DFT results

K2ZrF6 (C2/c), (010) surface, 11.4 Å film
functional: r2SCAN+SOC
specific surface energy: 0.35 J m-2

MgRhCuSn (F4̄3m), (110) slab, 6.7 Å thick film
functional: r²SCAN
specific surface energy: 1.04 J m-2

Sc₄ZrRh (C2/m), (110) slab, 12.6 Å thick film
functional: r²SCAN
specific surface energy: 1.58 J m-2

Ti₄CO (I4₁md), (110) slab, 7.4 Å thick film
functional: SOGGA
remark: doubtful: it includes the strain energy of another functional's geometry
specific surface energy: 3.01 J m-2